First-principles data

A neutral missing S atom (next to 2 In and 2 Sc) in orthorhombic ScIn<sub>2</sub>S<sub>4</sub> in No. 74 (28-atom cell, μ<sub>i</sub> = μ<sub>i</sub>(pure element)) was studied in r2SCAN+SOC, where its formation energy equals 1.94 eV.
A neutral Ti vacancy (site 2 of 2) in Ta2Ti3C5 in R-3m (40-atom cell) was studied in r2SCAN-L, where its density of states within about 0.4 eV of the Fermi level equals 0.260 states/eV per atom.
Within PBEsol, monoclinic Y<sub>8</sub>P<sub>3</sub>S<sub>4</sub> in No. 12 is found to have a density of states within about 0.4 eV of the Fermi level of 0.354 states/eV per atom.
triclinic In<sub>7</sub>GeN<sub>6</sub>As<sub>2</sub> in No. 1 (middle dopant–dopant configuration) was studied in r2SCAN (remark: doubtful), where its density of states within about 0.4 eV of the Fermi level equals 0.136 states/eV per atom and its interaction energy of the pair (negative for attraction) equals 0.134 eV.